| crystal | symmetry | case | functional | density of states N(E) averaged over approximately EF ± 0.4 eV [states/eV per atom] |
|---|---|---|---|---|
| Ti3Ta3C4Si2 | P-3m1 | neutral interstitial carbon, 48 atoms/cell | hybrid DFT (HSE06) | 0.260 |